First-principles data

Within DFT-r2SCAN, La2NiAg3 (space group Pmm2, No. 25) is found to have an unscreened Drude plasma energy of 3.97 eV, a smallest principal Drude plasma energy ħω_p of 3.58 eV, an energy of the lowest plasmon mode of 10.40 eV, a −Re(ε)/Im(ε) at a wavelength of 633 nm of 0.40, a solar absorptivity of the opaque material of 38 % and a luminous transmittance T_lum for a 10 nm thin film of 32 %.
Sc4Ru2CuAl (space group R-3m, No. 166) was studied in DFT-r2SCAN, where its unscreened Drude plasma energy equals 4.30 eV, its smallest principal Drude plasma energy ħω_p equals 4.14 eV, its energy of the lowest plasmon mode equals 13.86 eV, its solar absorptivity of the opaque material equals 45 %, its luminous transmittance T_lum for a 10 nm thin film equals 27 % and its hyperbolic window width equals 0.00 eV.
ordered Sc3GeTe0.5S1.5 (space group C2/m, No. 12) was studied in DFT-r2SCAN, where its unscreened Drude plasma energy equals 3.38 eV, its smallest principal Drude plasma energy ħω_p equals 2.60 eV, its energy of the lowest plasmon mode equals 17.72 eV, its solar absorptivity of the opaque material equals 57 %, its luminous transmittance T_lum for a 10 nm thin film equals 37 % and its hyperbolic window width equals 0.06 eV.
MgPdAg (space group P63/mmc, No. 194) was studied in DFT-r2SCAN, where its unscreened Drude plasma energy equals 7.80 eV, its smallest principal Drude plasma energy ħω_p equals 7.55 eV, its −Re(ε)/Im(ε) at a wavelength of 633 nm equals 3.0, its solar absorptivity of the opaque material equals 20 %, its luminous transmittance T_lum for a 10 nm thin film equals 55 % and its hyperbolic window width equals 0.00 eV.
Within DFT-r2SCAN, Ba2Au4InGa3 (space group P-4m2) is found to have an unscreened Drude plasma energy of 4.54 eV, a smallest principal Drude plasma energy ħω_p of 3.92 eV, an energy of the lowest plasmon mode of 10.66 eV, a −Re(ε)/Im(ε) at a wavelength of 633 nm of 0.62, a solar absorptivity of the opaque material of 34 % and a luminous transmittance T_lum for a 10 nm thin film of 26 %.
Ti2Rh3Ga (space group P-3m1, No. 164) was studied in DFT-r2SCAN, where its unscreened Drude plasma energy equals 2.45 eV, its smallest principal Drude plasma energy ħω_p equals 2.24 eV, its energy of the lowest plasmon mode equals 14.01 eV, its solar absorptivity of the opaque material equals 48 %, its luminous transmittance T_lum for a 10 nm thin film equals 24 % and its hyperbolic window width equals 0.00 eV.
CuGa8 (space group I4/mmm, No. 139) was studied in DFT-r2SCAN, where its unscreened Drude plasma energy equals 9.40 eV, its smallest principal Drude plasma energy ħω_p equals 9.29 eV, its energy of the lowest plasmon mode equals 13.87 eV, its −Re(ε)/Im(ε) at a wavelength of 633 nm equals 2.8, its solar absorptivity of the opaque material equals 9 % and its luminous transmittance T_lum for a 10 nm thin film equals 9 %.
LaIrSi2 (space group R-3m, No. 166) was studied in DFT-r2SCAN, where its unscreened Drude plasma energy equals 3.48 eV, its smallest principal Drude plasma energy ħω_p equals 2.79 eV, its energy of the lowest plasmon mode equals 15.81 eV, its solar absorptivity of the opaque material equals 49 %, its luminous transmittance T_lum for a 10 nm thin film equals 38 % and its hyperbolic window width equals 0.00 eV.
Within DFT-r2SCAN, ScMgGa3 (space group Cmcm, No. 63) is found to have an unscreened Drude plasma energy of 4.29 eV, a smallest principal Drude plasma energy ħω_p of 2.19 eV, an energy of the lowest plasmon mode of 14.61 eV, a −Re(ε)/Im(ε) at a wavelength of 633 nm of 0.08, a solar absorptivity of the opaque material of 36 % and a luminous transmittance T_lum for a 10 nm thin film of 17 %.
TlCu6O8Br (space group Fm-3m, No. 225) was studied in DFT-r2SCAN, where its unscreened Drude plasma energy equals 1.33 eV, its solar absorptivity of the opaque material equals 70 %, its luminous transmittance T_lum for a 10 nm thin film equals 50 % and its mean interband ε″ (800–2500 nm) equals 7.1.
MnCo2Al3 (space group P4/mmm, No. 123) was studied in DFT-r2SCAN, where its unscreened Drude plasma energy equals 3.58 eV, its smallest principal Drude plasma energy ħω_p equals 1.51 eV, its energy of the lowest plasmon mode equals 20.00 eV, its solar absorptivity of the opaque material equals 48 %, its luminous transmittance T_lum for a 10 nm thin film equals 31 % and its hyperbolic window width equals 0.00 eV.
Within DFT-r2SCAN, Ca2CuAl4Ge2 (space group I4/mmm, No. 139) is found to have an unscreened Drude plasma energy of 3.84 eV, a smallest principal Drude plasma energy ħω_p of 2.62 eV, an energy of the lowest plasmon mode of 14.67 eV, a solar absorptivity of the opaque material of 50 %, a luminous transmittance T_lum for a 10 nm thin film of 19 % and a hyperbolic window width of 0.00 eV.
Within DFT-r2SCAN, Mg3PdPt2 (space group P4/mmm, No. 123) is found to have an unscreened Drude plasma energy of 7.06 eV, a smallest principal Drude plasma energy ħω_p of 6.54 eV, an energy of the lowest plasmon mode of 15.66 eV, a −Re(ε)/Im(ε) at a wavelength of 633 nm of 0.72, a solar absorptivity of the opaque material of 30 % and a luminous transmittance T_lum for a 10 nm thin film of 31 %.
Within DFT-r2SCAN, SrRh2GeSi (space group P4/nmm) is found to have an unscreened Drude plasma energy of 3.79 eV, a smallest principal Drude plasma energy ħω_p of 1.88 eV, an energy of the lowest plasmon mode of 14.77 eV, a −Re(ε)/Im(ε) at a wavelength of 633 nm of 0.71, a solar absorptivity of the opaque material of 38 % and a luminous transmittance T_lum for a 10 nm thin film of 39 %.
ZrNiBC (space group P4/nmm, No. 129) was studied in DFT-r2SCAN, where its unscreened Drude plasma energy equals 4.72 eV, its smallest principal Drude plasma energy ħω_p equals 4.23 eV, its energy of the lowest plasmon mode equals 13.39 eV, its −Re(ε)/Im(ε) at a wavelength of 633 nm equals 0.11, its solar absorptivity of the opaque material equals 45 % and its luminous transmittance T_lum for a 10 nm thin film equals 30 %.
Within DFT-r2SCAN, TaNbNiPd (space group P4mm) is found to have an unscreened Drude plasma energy of 4.48 eV, a smallest principal Drude plasma energy ħω_p of 3.80 eV, an energy of the lowest plasmon mode of 13.04 eV, a solar absorptivity of the opaque material of 41 %, a luminous transmittance T_lum for a 10 nm thin film of 13 % and a hyperbolic window width of 0.00 eV.
YPt2Al5 (space group Immm, No. 71) was studied in DFT-r2SCAN, where its unscreened Drude plasma energy equals 5.13 eV, its smallest principal Drude plasma energy ħω_p equals 4.92 eV, its energy of the lowest plasmon mode equals 16.29 eV, its −Re(ε)/Im(ε) at a wavelength of 633 nm equals 0.02, its solar absorptivity of the opaque material equals 39 % and its luminous transmittance T_lum for a 10 nm thin film equals 17 %.
MnAu7 (space group I4/mmm, No. 139) was studied in DFT-r2SCAN, where its unscreened Drude plasma energy equals 7.31 eV, its smallest principal Drude plasma energy ħω_p equals 6.79 eV, its −Re(ε)/Im(ε) at a wavelength of 633 nm equals 1.1, its solar absorptivity of the opaque material equals 27 %, its luminous transmittance T_lum for a 10 nm thin film equals 39 % and its hyperbolic window width equals 0.00 eV.
Sc2Au (space group P-62m) was studied in DFT-r2SCAN, where its unscreened Drude plasma energy equals 1.97 eV, its smallest principal Drude plasma energy ħω_p equals 1.85 eV, its energy of the lowest plasmon mode equals 12.83 eV, its −Re(ε)/Im(ε) at a wavelength of 633 nm equals 0.27, its solar absorptivity of the opaque material equals 48 % and its luminous transmittance T_lum for a 10 nm thin film equals 39 %.
Cu2OSe (space group Cmcm, No. 63) was studied in DFT-r2SCAN, where its unscreened Drude plasma energy equals 3.52 eV, its smallest principal Drude plasma energy ħω_p equals 2.45 eV, its energy of the lowest plasmon mode equals 3.49 eV, its spectral width of the transmission window above the plasmon equals 0.00 eV, its −Re(ε)/Im(ε) at a wavelength of 633 nm equals 0.43 and its solar absorptivity of the opaque material equals 45 %.
Within DFT-r2SCAN, Ba2Pd2Cu (space group Immm, No. 71) is found to have an unscreened Drude plasma energy of 3.29 eV, a smallest principal Drude plasma energy ħω_p of 2.23 eV, an energy of the lowest plasmon mode of 7.61 eV, a −Re(ε)/Im(ε) at a wavelength of 633 nm of 0.02, a solar absorptivity of the opaque material of 52 % and a luminous transmittance T_lum for a 10 nm thin film of 41 %.
Within DFT-r2SCAN, Ir4Zn2InSn (space group P4/mmm, No. 123) is found to have an unscreened Drude plasma energy of 5.19 eV, an energy of the lowest plasmon mode of 18.32 eV, a solar absorptivity of the opaque material of 45 %, a luminous transmittance T_lum for a 10 nm thin film of 25 %, a hyperbolic window width of 0.00 eV and a mean interband ε″ (800–2500 nm) of 21.
YSc2Cu4Ge2Si2 (space group Immm, No. 71) was studied in DFT-r2SCAN, where its unscreened Drude plasma energy equals 3.11 eV, its smallest principal Drude plasma energy ħω_p equals 2.41 eV, its energy of the lowest plasmon mode equals 16.34 eV, its solar absorptivity of the opaque material equals 51 %, its luminous transmittance T_lum for a 10 nm thin film equals 21 % and its hyperbolic window width equals 0.00 eV.
Within DFT-r2SCAN, Fe5CoPt2 (space group I4/mmm, No. 139) is found to have an unscreened Drude plasma energy of 6.10 eV, a smallest principal Drude plasma energy ħω_p of 5.99 eV, a −Re(ε)/Im(ε) at a wavelength of 633 nm of 0.26, a solar absorptivity of the opaque material of 35 %, a luminous transmittance T_lum for a 10 nm thin film of 24 % and a hyperbolic window width of 0.00 eV.